Simulation summary

DFT-PBEsol run on monoclinic ordered Mg₀.₅Cd₀.₂₅Zn₀.₂₅S (Pm), antimony substitutional on sulfur (Sb_S) (next to 3 Mg and 1 Zn), 1 of 16 replaced (remark: doubtful) finished: net spin moment of the cell = 0.332 μB, largest spin moment on one atom = 0.088 μB